When a metal with a share of the trapped electrons at an O vacancy holding one H (charge -1; with two electrons trapped on metals) in amorphous In-Ga-Zn oxide (In:Ga:Zn = 1:3:2) is calculated with LAK ΔSCF on r2SCAN geometries (remark: not checked against measurements; a learned potential made the glass; without the cell's charged background, about 0.2 eV higher per unit of positive charge; some sites may ionize in a larger cell; some sites aren't minima in HSE06; some sites include a lasting rearrangement of the glass; most sites are probably less stable than at charge +1), the average Ga 2p binding energy shift for 22 sites occupied by Ga, with respect to the Ga average in the defect-free film is -0.55 eV, the Ga 2p BE shift vs. the defect-free film's Ga mean (lowest of 22 Ga sites) is -1.36 eV and the maximum ΔEB(Ga 2p) over 22 Ga-occupied sites, referenced to the mean for Ga in the defect-free film is 0.09 eV.